DFT results

At the r²SCAN level, substitutional Bi on the As site at the As core of a Lomer dislocation in GaAs (F-43m) (Burgers vector 1/2⟨110⟩, line along ⟨110⟩, glide plane (001), core structure: 5/7 ring, one defect per 16.0 Å of line) (remark: the crystal between the cell's cores is strongly sheared) shows a dNN(Bi) at the dislocation core, q = 0 of 2.69 Å, a Löwdin charge on Bi at the dislocation core in charge state 0 of 0.21 e, a distance of the lowest-energy site from the dislocation core centre, charge state 0 of 4.8 Å and a Voronoi excess volume, before segregation, of its most favourable core site at charge 0 of 9.0 %.